oxygen vacancy with incorporated hydrogen near the interface between amorphous HfO₂ and the amorphous InGaZn₄O₇ beneath it, 1.0 Å into the amorphous HfO2 from interface 1 | HISS (remark: one site in one model; includes a wider rearrangement of the stack; not checked against measurements) | binding energy (positive if bound) relative to a free H atom (charge +1 before and after) 4.83 eV
gas-phase reaction GeH3(NHtBu) → GeH3(NH2) + Me2C=CH2 | r2SCAN-D4//PBE0-D3(BJ) (remark: not checked against measurements) | activation enthalpy at 298 K (one step) 264.3 kJ/mol
wurtzite AlN with 33.3% Sc on the cation sublattice, the Sc atoms filling neighboring basal planes in turn, stress-free, Al32Sc16N48 cell, single domain | DFT-LDA | piezoelectric constant e33 1.82 C/m² | piezoelectric constant e31 -0.58 C/m² | piezoelectric constant e15 -0.40 C/m² | piezoelectric constant e31,f of a clamped film -1.54 C/m²
molybdenite (MoS₂) (space group P6₃/mmc, #194), interstitial arsenic atom (Asᵢ) | r2SCAN+rVV10 with HSE06 band edges (remark: a lower state may be missing; a further charge may be stable) | lowest stable charge -1 e
α-AlF₃(011̄2) with an added AlF₃ monomer, ligand transfer F* + BBr3 → Br* + BFBr2, which hands Br to the added Al atom (originally bonded to 5 F), 1.92 nm² cell | r2SCAN+rVV10 | zero-point correction to the activation barrier (from the adsorbed state) -0.01 eV | zero-point correction to the transition-state energy (relative to the separated reactants) 0.00 eV | zero-point correction to the adsorption energy before reaction 0.01 eV | zero-point correction to the reaction energy (from the separated reactants to the separated products) 0.01 eV
wurtzite GaN (space group P6₃mc, #186), zinc at the gallium position (ZnGa), charge 0, spin 1/2, about Cs symmetry, nucleus: Ga with 4 N at 1.93 to 1.96 Å, 5.0 Å from the atom with the most spin, mean of 2 alike | r2SCAN on HSE06 geometries (remark: the isotropic part lacks core polarization; in a test radical the isotropic part was over 25% off the all-electron value) | isotropic ⁶⁹Ga hyperfine coupling a -24.0 MHz | axial ⁶⁹Ga hyperfine coupling b (A∥ = a + 2b) 2.90 MHz
free-standing InSe monolayer with an Na adatom | rev-vdW-DF2 (remark: depends on the cell's size; not checked against measurements) | binding energy of the free neutral atom to the sheet (positive if bound) 1.71 eV
the reaction SiHI2* → SiHI* + I* on Si-terminated tetragonal MoSi2(112) | rev-vdW-DF2 (remark: not checked against measurements) | reaction energy (each species adsorbed separately) -0.49 eV
beta-Si₃N₄, sulfur at the nitrogen position (SN), on the N site with 3 Si neighbours at a mean 1.73 Å, net spin 0 μB at charge +1 and 1 μB at charge 0 | DD-r2SCAN + one-dimensional multiphonon theory with HSE06 coupling (remark: one charge is never the lowest (negative U); one vibration describes it poorly; the carrier changes its orbital on the way; such values missed their lab check badly, and real capture can be far faster) | direct multiphonon capture cross-section at 300 K (hole capture at charge 0) 1.9e-23 cm²
bare Pt(111), one impact of a neutral 6.8 eV Xe atom, incident at 30° from the normal, on a line that passes 1.75 Å from Pt at the top and 1.50 Å from Pt at the top, slab at 0 K | r2SCAN molecular dynamics (remark: not checked against measurements; one trajectory, not a mean) | kinetic energy of the reflected Xe 2.88 eV | share of its energy that the reflected Xe keeps 42.4 % | exit angle of the reflected Xe (from the normal) 49 degrees | scattering angle of the reflected Xe (from its incident direction) 101 degrees
ZnInGaO₄ (space group R3m, #160), tantalum at the zinc position (TaZn), ordered model, charge +3 | HSE06 hybrid DFT (remark: its small supercell probably lowers the symmetry) | distance from Ta to O (the 3 nearest O) 1.87 Å | stretching force constant between Ta and O (the 3 nearest O) 24.2 eV/Å² | distance from Ta to O (the 4th nearest O) 1.89 Å | stretching force constant between Ta and O (the 4th nearest O) 20.1 eV/Å² | distance from Ta to O (the 5th nearest O) 2.30 Å | stretching force constant between Ta and O (the 5th nearest O) -0.3 eV/Å²
gas-phase dissociative electron attachment e⁻ + Co(NH2)(chd) → Co(chd)⁻ + NH2, chd: 1,3-cyclohexadiene | r2SCAN-D4//ωB97X-D3(BJ) (remark: not checked against measurements; a ground state's spin is unsure) | thermochemical threshold energy at 0 K 2.97 eV
polar orthorhombic HfO₂ (space group 29) with a cation-site Si fraction of 6.25%, stress-free, one quasi-random Hf30Si2O64 cell, uniform polarization reversal through the tetragonal structure | r2SCAN+rVV10 (remark: the tetragonal structure is distorted) | volume per cation site (at the transition state) 33.24 Å³ | calculated band gap (at the transition state) 4.86 eV
the reaction Ni(Me-amd)2(g) + 5 AlH3(N(CH3)3)(g) → NiAl3(s) + 2 AlH2(Me-amd)(g) + 5 N(CH3)3(g) + 11/2 H2(g), Me-amd: N,N'-dimethylacetamidinate | rev-vdW-DF2 (remark: this method missed its lab check, putting depositions too far uphill) | electronic reaction energy -3.79 eV | reaction free energy with each gas at 1 bar (200 °C) -8.02 eV | reaction free energy with each gas at 1 bar (300 °C) -8.83 eV | reaction free energy with each gas at 1 bar (400 °C) -9.65 eV
Ca-doped monoclinic Hf₀.₅Zr₀.₅O₂ (P21/c) with Ca on 3.12% of cation sites and charge-compensating vacancies on 1.56% of O sites, clamped to the polar phase's (111) plane at +2% biaxial strain, in its own lowest orientation, one quasi-random Zr16Hf15CaO63 cell | DFT (PBEsol) (remark: not checked against measurements) | shortest edge of the pseudocubic cell 4.954 Å | middle edge of the pseudocubic cell 5.118 Å | longest edge of the pseudocubic cell 5.324 Å
baddeleyite-type HfO₂, magnesium at the hafnium position (MgHf), charge 0 | r2SCAN meta-GGA (remark: such values missed their lab check) | initial-state O 1s binding-energy shift from the perfect crystal (one atom 3.5 Å from the defect's centre) -0.09 eV | initial-state O 1s binding-energy shift from the perfect crystal (one atom 3.6 Å from the defect's centre) 0.06 eV | initial-state O 1s binding-energy shift from the perfect crystal (one atom 4.5 Å from the defect's centre) 0.21 eV